Computed values

wurtz-stannite ZnAg2SiS4, biaxial ε∥ = +2%, (001) plane; PET-OMat-S (machine-learned potential); E_strain 5.387 meV atom⁻¹; mean in-plane normal stress in the tension-positive convention 1.973 GPa
rock-salt NbC (Fm-3m), +2% biaxial strain in the (110) plane; PET-OMAD-S (machine-learned potential); E_strain 12.31 meV atom⁻¹; mean in-plane normal stress in the tension-positive convention 9.001 GPa
RhIr2V (P4/mmm), biaxial ε∥ = -1%, (110) plane; PET-OMAD-S (machine-learned potential); E_strain 5.559 meV atom⁻¹; mean in-plane normal stress in the tension-positive convention -6.715 GPa
β-silicon nitride, +2.25% shear, axes [0001] and [1-100]; MACE-MPA-0 (machine-learned potential); E_strain 1.844 meV atom⁻¹; tangential stress 2.476 GPa